Calculated properties

PtAuBi6 (space group C2/m), neutral Pt vacancy, 32-atom cell by HSE06 → DOS near EF (about ±0.4 eV) 0.409 states/eV per atom
C1 La1 Mo2 Si2 (space group P4/mmm), N_{C} defect, 25% N by BLYP → DOS near EF (about ±0.4 eV) 0.553 states/eV per atom
Ga1 Zn2 (space group I4/mmm), Ge_{Ga} defect, 1 in 9 by HISS (remark: doubtful: the cells may differ in a second way, such as a distortion that only some of them made, so their differences needn't come from the stated change) → DOS near EF (about ±0.4 eV) 0.209 states/eV per atom
diiron silicide (Fe2Si) (space group P-3m1), Mo_{Si} defect, 1 in 12 by PBEsol → DOS near EF (about ±0.4 eV) 0.693 states/eV per atom, electron spin polarization in an energy window around EF 20.42 %, total magnetic moment per cell 25.23 Bohr magnetons, maximum atom-resolved spin moment 2.556 Bohr magnetons
Co4 Fe1 Ta1 (space group F-43m), Nb_{Ta} defect, 1 in 4 by HSE06 → DOS near EF (about ±0.4 eV) 0.374 states/eV per atom, electron spin polarization in an energy window around EF 0.46 %, total magnetic moment per cell 37.55 Bohr magnetons, maximum atom-resolved spin moment 3.356 Bohr magnetons
dihafnium silicide (Hf2Si) (space group I4/mcm), Nb_{Hf} defect, 25% Nb by SOGGA11 → DOS near EF (about ±0.4 eV) 0.470 states/eV per atom
Pt5 Zr3 (space group P4/mmm), Ta_{Zr} defect (14-fold site), 1 in 12 by HISS → DOS near EF (about ±0.4 eV) 0.329 states/eV per atom
Ba1 In1 O3 (space group Pm-3m), neutral Ba_{In} defect, 35-atom cell by optPBE-vdW → DOS near EF (about ±0.4 eV) 0.660 states/eV per atom